First-principles data

An O atom (bonded to 3 In and 1 Ga; 2.91 Å from the defect) at an O vacancy holding two H (charge 0; as two H on metals; the missing O was bonded to 1 In and 2 Ga; nearest metals Ga at 1.8 Å, In at 2.1 Å, Ga at 2.9 Å, Ga at 3.0 Å and Ga at 3.3 Å) in amorphous oxide of In and Ga in the atomic ratio 1:1 was studied in HSE06 on r2SCAN geometries (remark: such values missed their lab check; a learned potential made the glass; includes a lasting rearrangement of the glass), where its quadrupole coupling C_Q of ¹⁷O equals -2.55 MHz.
Within ωB97M(2) with measured sublimation enthalpies and rev-vdW-DF2's formation energy of the solid, the reaction Ru(EtCp)2(g) + SiH3CH3(g) → RuSi(s) + 2 cyclo[C(CHCH3)CHCHCHCH](g) + 1/7 cyclo[C(CCH2)CHCHCHCH](g) + 25/7 H2(g) (remark: the same calculation in ωB97M-V missed its lab check) is found to have a reaction enthalpy at 298 K of 3.03 eV.
Within HSE06 ΔSCF on r2SCAN+rVV10 geometries, a surface Hf atom (bonded to 6 O, and to O of the adsorbate; 1.6 Å below the adsorbate-free surface's top heavy atom; one of 2 alike) beside the adsorbed product of the step O-H* + Hf(OMe)4 → O-Hf(OMe)3* + MeOH on hydroxylated (-111) surface of monoclinic HfO2 with 2.3 terminal and 2.3 bridging OH groups per nm² (adsorbed at an areal density of 0.76/nm²) (remark: its lab check passed, but had no case like this; its calibration, in a metal, may not carry over; the product may have lower forms; less sure for a transition metal in a compound) is found to have a core-level Hf 4f7/2 binding energy (from the vacuum level of the adsorbate-free surface, calibrated to one measured line) of 21.49 eV.
Within rev-vdW-DF2, the step in which adsorbed MoF6 and adsorbed Al react to give adsorbed MoF5 and adsorbed AlF on Mo(110) (remark: this method puts whole depositions too far uphill; an adsorbed state has a lower form, perhaps behind a barrier) is found to have a reaction energy (each species adsorbed separately) of -2.55 eV.
the solution-phase reaction Si(OH)2(CH3)(NHSiH3) + H3PO4 → Si(OH)2(CH3)(OP(O)(OH)2) + SiH3(NH2) (solvent: water) (1 M in pure H2O, no dissociation, no explicit solvent waters) was studied in LC-ωPBE-D3(BJ)/SMD//B3LYP-D4 (remark: checked against only a few measurements), where its Gibbs energy of reaction at 25 °C equals -35.6 kJ/mol.
Mn on Al's site in NiAl (Pm-3m) was studied in PBEsol + defect scattering theory (remark: not checked against measurements), where its residual resistivity in the dilute limit equals 3.52 μΩ cm per at.%.
the decomposition of chemisorbed or physisorbed CH3N(CH2)CHCHNCH3 to surface-bound CH3N(CH)CHCHNCH3 and H on Co/Si-terminated CoSi(100) was studied in optB88-vdW//rev-vdW-DF2 (remark: not checked against measurements), where its reaction energy (each species adsorbed separately) equals 0.18 eV.
An O atom (bonded to 3 In and 1 Zn; 3.09 Å from the defect) at an O vacancy holding one H (charge -1; as H on metal; the missing O was bonded to 1 In and 3 Zn; nearest metals Zn at 2.0 Å, Zn at 2.1 Å, Zn at 2.4 Å, In at 2.5 Å and Zn at 3.1 Å) in amorphous oxide of In and Zn in the atomic ratio 1:3 was studied in LAK on r2SCAN geometries (remark: such values missed their lab check; a learned potential made the glass; it may ionize in a larger cell; metals trap two of the electrons, and in HSE06 such forms are almost never as stable as charge +1; includes a lasting rearrangement of the glass), where its quadrupole coupling C_Q of ¹⁷O equals 1.18 MHz.
normal Si-O bond near the interface of a-HfO2 on a-SiO2 (1.3 Å into the amorphous SiO2 from interface 1, total charge 0, reaction: Si-O + HF → Si-F + H-O) was studied in HSE06 (remark: one path at one site in one model; an end point may not be fully relaxed; the path dips below its start; not checked against measurements), where its energy of the initial state relative to the neutral site alone and HF in the gas equals 0.12 eV.
Within B2GP-PLYP-D3(BJ)//ωB97X-D3(BJ), YCl → Y + Cl (gas phase) (remark: not checked against measurements; an atom's spin-orbit lowering may be too small) is found to have a bond dissociation energy at 0 K of 5.30 eV.
an isolated pair of neutral Se and Te atoms (lowest electronic state found, relative to the separate atoms) was studied in scalar-relativistic ωB97M-V (remark: not checked against measurements), where its interaction energy (0.3 Å apart) equals 10458.8 eV, its interaction energy (0.35 Å apart) equals 7108.9 eV, its interaction energy (0.4 Å apart) equals 4996.1 eV, its interaction energy (0.45 Å apart) equals 3517.1 eV, its interaction energy (0.5 Å apart) equals 2551.9 eV and its interaction energy (0.6 Å apart) equals 1450.7 eV.
Within LAK with a full core hole on r2SCAN geometries, an O atom (neighbours Ga at 1.83 Å (which has 4 O), Zn at 1.89 Å (4 O), In at 2.05 Å (5 O)) in amorphous mixed oxide of indium, gallium and zinc in the atomic proportions 1:2:1 (no defects, quench #2, broadening = 1 eV, energy calibrated to expt. ZnO peak) (remark: such values missed their lab check; a learned potential made the glass) is found to have an onset of the O K-edge absorption (where the cross-section reaches 0.25 Mb) of 531.72 eV, a centroid of the O K-edge absorption (over 528 to 548 eV) of 538.86 eV, a peak energy of the O K-edge absorption (1st of 4 peaks) of 532.4 eV, a peak energy of the O K-edge absorption (2nd of 4 peaks) of 535.4 eV, a peak energy of the O K-edge absorption (3rd of 4 peaks) of 537.6 eV and a peak energy of the O K-edge absorption (4th of 4 peaks) of 547.4 eV.